Computed values

Within r²SCAN, an O atom (bonded to 2 In and 1 Zn; 2.37 Å from the defect) at an O vacancy holding one H (charge +1; as H on metal; the missing O was bonded to 2 In, 1 Ga and 1 Zn; nearest metals Ga at 1.6 Å, Zn at 2.0 Å, In at 2.2 Å, In at 2.6 Å and Zn at 3.3 Å) in InGaZnO4 (amorphous, quench rate = 3 K/ps) (remark: such values missed their lab check; a learned potential made the glass) is found to have a ¹⁷O quadrupole coupling C_Q (eQV_zz/h) of 6.44 MHz and an EFG asymmetry parameter η of 0.46.